First-principles data

| formula | space group | functional | bulk elastic modulus [GPa] |
|---|---|---|---|
| monoclinic TlScO2(OH)2 | Pm | r2SCAN+rVV10 | 87 |